LAK on r2SCAN geometries gives an O atom (bonded to 1 Ga and 2 Zn; 3.01 Å from the defect) at an O vacancy holding one H (charge -1; as H on metal; the missing O was bonded to 1 Ga and 2 Zn; nearest metals Ga at 1.8 Å, Zn at 2.1 Å, In at 2.5 Å, Zn at 3.0 Å and Zn at 3.4 Å) in amorphous InGaZnO4 (remark: such values missed their lab check; a learned potential made the glass; metals trap two of the electrons, and in HSE06 such forms are almost never as stable as charge +1; includes a lasting rearrangement of the glass; the sign means little, as η is near 1) a quadrupole coupling C_Q of ¹⁷O of -3.28 MHz.